Simulation summary

| crystal | space group | functional | result |
|---|---|---|---|
| D022 NbPd₃ | - | r2SCAN | electrical resistivity due to phonon scattering at 300 K in the direction of highest conductivity, calculated with r²SCAN 11.21 uOhm cm |
| Ca₄MgSi₂N₆ | Fddd | r2SCAN | r2SCAN high-frequency relative permittivity 4.70 |
| Li₇PbSi₂ | R3m | r2SCAN | cell volume per atom 17.4 Å³/atom |
| Ba₃Ga₃Si₂AsO₁₄ | P321 | PBEsol, for one domain at 0 K | absolute c-axis piezoelectric strain coefficient d33 0.0 pC/N |
| Li₄SrN₂ | I4₁/amd | r2SCAN | mass density 2.46 g cm⁻³; energy relative to competing phases -15 meV atom⁻¹; cohesive energy 3.06 eV/atom |
| YRh₂Zn | P4/mmm | r2SCAN | cell volume per atom 16.3 Å³/atom |
| NaZnP | F-43m | r2SCAN+rVV10 | ΔHf -0.35 eV/atom |
| CaAlSiH | P3m1 | r2SCAN | low-frequency dielectric constant 20.8 |
| RhTe₃ | Pnnm | r2SCAN+D4 | resistivity scaling figure of merit ρ0 × λ (worst axis) 53.4 10⁻¹⁶ Ω m²; ratio of the largest to the intermediate principal plasma frequency 1.6 |
| InSnSeCl | P4/nmm | vdW-DF3-opt2 | mass density 4.93 g cm⁻³; energy relative to competing phases 40 meV atom⁻¹ |
| Y₂Si₂O(P₂O₇)₃ | R-3c | r2SCAN | net magnetization 0.00 μ_B/atom |
| KMgSb | P4/nmm | G0W0 with spin-orbit coupling | theoretical energy gap 2.28 eV |
| epsilon-hafnium dihydride | - | anisotropic Eliashberg theory in PBEsol | anisotropic Eliashberg Tc 0.0 K |
| Ta4N5 | I4/m | r2SCAN | ΔHf -1.27 eV/atom |
| Y₄PtTe₃ | Pm-3m | r2SCAN+rVV10 | flat-surface solar absorptance 54 % |
| ordered InSe₀.₅S₀.₅ | P4/mmm | r2SCAN | theoretical energy gap 0.00 eV |